DFT (PBE) run on PdPb2 (I4/mcm), Ag substituting for Pd, 1 in 8 finished: substitution energy = 0.64 eV
DFT-LDA run on rutile SnO2 (P42/mnm), Bi substituting for Sn, under +3% of biaxial strain in the (001) plane, 1 in 8 finished: substitution energy = 2.57 eV
MACE-MPA-0 (machine-learned potential) run on Zr₄HfN₅ (#12), O substituting for N (site 2 of 3), sublattice concentration 1/15 finished: substitution energy = -1.54 eV
r2SCAN meta-GGA run on Si₂GeSn (#160), P substituting for Si (next to 1 Ge and 3 Sn), sublattice concentration 1/14 (remark: doubtful) finished: substitution energy = 0.09 eV